When Al at the Si position in low clinoenstatite MgSiO3 (on the 4e position, fractional coordinates 0.05, 0.16, 0.82) is calculated with HSE06, the emission FWHM at 300 K for electron capture in charge state 0 is 0.83 eV.

We ran r2SCAN with HSE06 band edges on a Sr vacancy defect in Sr2MgWO6 (No. 87) (under the most favorable growth conditions for the defect) (remark: further charges may be stable) and found that its defect formation energy ΔH_D,q (q = +2, E_F = E_V) is 2.52 eV, its defect formation energy ΔH_D,q (q = 0, E_F = E_V) is 4.21 eV, its defect formation energy ΔH_D,q (q = -1, E_F = E_V) is 4.58 eV and its defect formation energy ΔH_D,q (q = -2, E_F = E_V) is 5.71 eV.

We ran r²SCAN on a neutral Ge vacancy defect in Fe3SnGe2 (No. 191) (Ge-rich) (remark: ends as Fe on Ge's site beside a vacancy of Fe) and found that its unrelaxed E_form is 2.11 eV and its change in total magnetization is 0.8 μB.

When the (100) surface of L12 ScGa3 (Pm-3m) (ending in ScGa over 2 Ga) is calculated with r²SCAN, the vacuum work function is 3.5 eV.

We ran r²SCAN on a (001)-oriented BeSiAsP surface (No. 9) (terminated by half a plane of BeSi over AsP, from the bulk band edges) and found that its ionization energy is 5.0 eV.

When an I vacancy defect in Ba3S4I2 (No. 15) (μ_i fixed by the host's decomposition phases) is calculated with r2SCAN+rVV10 with HSE06 band edges, the defect formation energy ΔH_D,q (q = +1, E_F = E_V) is 0.37 eV and the defect formation energy ΔH_D,q (q = -1, E_F = E_V) is 2.67 eV.

When a Ba vacancy defect in Ba2HfTiO6 (No. 99) is calculated with r2SCAN with HSE06 band edges, the number of unpaired electrons (q = +2) is 0.00, the number of unpaired electrons (q = +1) is 1, the number of unpaired electrons (q = 0) is 0.00 and the number of unpaired electrons (q = -2) is 0.00.

When a randomly substituted solid solution of ZrSe0.519Te1.481 (No. 164) is calculated with r2SCAN+rVV10, the mean nearest-neighbor Zr–Te bond distance is 2.91 Å and the mean nearest-neighbor Zr–Se bond distance is 2.69 Å.

We ran r²SCAN on a (20-1)-oriented Zr5Mo surface (No. 12) (terminated by Zr over Zr and Zr and, on the other side, terminated by Zr over Mo) and found that its average surface energy is 1.81 J/m² and its mean surface stress (f_xx + f_yy)/2 (tension positive) is 1.1 N/m.

We ran HSE06 on an O vacancy defect neighboring an interstitial H atom in argutite (GeO2) (remark: the atom fills the vacancy) and found that its pair binding energy (energy cost of separating the pair) for E_F at midgap is -0.20 eV, its pair binding energy (energy cost of separating the pair) for E_F at the CBM is 1.32 eV and its pair binding energy (energy cost of separating the pair) for neutral defects is 1.32 eV.

We ran r²SCAN on the (100) surface of Zr4CN3 (Pm-3m) (ending in Zr2N2 over Zr2CN) and found that its vacuum work function is 2.1 eV.

We ran r2SCAN+rVV10 with HSE06 band edges on Se on Br's site in ZrNBr (R-3m) (remark: further charges may be stable) and found that its number of unpaired electrons (q = 0) is 1 and its number of unpaired electrons (q = -1) is 0.00.

We ran HSE06 on a (001)-oriented Ca2Bi2O2S3 surface (No. 12) (terminated by half a plane of S over Bi, from the bulk band edges) and found that its ionization energy is 5.3 eV.

When F at the S position in CdS (No. 186) (Wyck. 2a, frac. coords. 0 0 0.13, most defect-favoring growth limit) is calculated with r2SCAN+rVV10 with HSE06 band edges (remark: further charges may be stable), the defect formation energy ΔH_D,q (q = +1, E_F = E_V) is -0.59 eV and the defect formation energy ΔH_D,q (q = -1, E_F = E_V) is 3.43 eV.

We ran r²SCAN on a (100)-oriented Y2S3 surface (No. 62) (terminated by S over Y and S, from the bulk band edges) and found that its conduction band minimum below the vacuum level is 4.7 eV.

When a (111)-oriented Ag2ZnSnTe2S2 surface (No. 42) (terminated by half a plane of Te over Sn and, on the other side, terminated by half a plane of Te over Ag) is calculated with r2SCAN+rVV10, the average surface energy is 0.49 J/m² and the mean surface stress (f_xx + f_yy)/2 (tension positive) is 0.1 N/m.

When In vacancy in AgInTeSe (Cc) is calculated with r2SCAN+rVV10 with HSE06 band edges, the number of unpaired electrons (q = +1) is 0.00, the number of unpaired electrons (q = 0) is 1, the number of unpaired electrons (q = -1) is 0.00 and the number of unpaired electrons (q = -2) is 1.

When a (112)-oriented La3Ni2As2N3 surface (No. 139) (terminated by As over LaN) is calculated with r²SCAN, the mean in-plane tensile surface stress is 0.9 N/m.

When CrPSe3S (C2/m) is calculated with r2SCAN+rVV10, the energy of exfoliation is 17.8 meV/Å^2, the E_exf is 63 meV atom⁻¹, the ionization potential of the 2D sheet is 5.60 eV and the E_vac − E_CBM (monolayer) is 4.66 eV.

We ran HSE06 on Al at the Zn position neighboring In at the Zn position in ZnO and found that its pair binding energy (energy cost of separating the pair) for (Al_Zn–In_Zn)^{+2} formed from Al_Zn^{+1} + In_Zn^{+1} is -0.48 eV.

When a dilute Sn solute in NiAs-type ScTe (P63/mmc) is calculated with r2SCAN+rVV10 (remark: it replaces Te; with a chemical potential of -2.6 eV for the replaced atom), the ΔH_sol (elemental solute reference) is -1.55 eV.

When a (10-1)-oriented beta-Sr2SiO4 surface (No. 14) (terminated by 2 O over O) is calculated with r²SCAN, the theoretical surface gap is 4.02 eV.

We ran HSE06 on the (10-10) surface of RhF3 (R-3c) (ending in RhF3 over RhF3, from the bulk band edges) and found that its conduction band minimum below the vacuum level is 4.6 eV.

We ran HSE06 on Be at the B position neighboring C at the B position in h-BN (No. 194) and found that its pair binding energy (energy cost of separating the pair) for (Be_B–C_B)^{0} formed from Be_B^{-1} + C_B^{+1} is 1.45 eV and its pair binding energy (energy cost of separating the pair) for (Be_B–C_B)^{-1} formed from Be_B^{-1} + C_B^{0} is 0.22 eV.